First-principles data

* single adatom of Fe at a step of type A (square microfacet) on Ni(111): transition-state theory on r²SCAN+rVV10 with RPBE's prefactor (remark: this method missed its lab check on barriers) hop frequency per pathway for crossing the descending step at 25 °C 2.6 s⁻¹, hop frequency per pathway for crossing the descending step at 100 °C 640 s⁻¹, hop frequency per pathway for crossing the descending step at 250 °C 340000 s⁻¹, hop frequency per pathway for crossing the descending step at 400 °C 1.1e+07 s⁻¹
* a single Pt adatom at a close-packed step of Ir(100): transition-state theory on RPBE with r²SCAN+rVV10's prefactor (remark: the same calculation in r2SCAN+rVV10 missed its lab check on barriers) hop frequency per pathway for crossing the descending step at 25 °C 8.9e-06 s⁻¹, hop frequency per pathway for crossing the descending step at 100 °C 0.028 s⁻¹, hop frequency per pathway for crossing the descending step at 250 °C 270 s⁻¹, hop frequency per pathway for crossing the descending step at 400 °C 44000 s⁻¹